{"compound": "AlMe2(OiPr) adsorbed on θ-TaN(0001), with a full layer of NH in the places of the next N", "system": "coverage 1.12 per nm², intact", "method": "r²SCAN+rVV10", "remark": "an idealized termination", "shortest bond from adsorbate Al to surface N [angstrom]": 2.00, "shortest hydrogen bond donated by surface N-H groups, H···O distance [angstrom]": 1.77, "maximum adsorption-induced Al–O bond length change [angstrom]": 0.070, "maximum adsorption-induced Al–C bond length change [angstrom]": 0.057}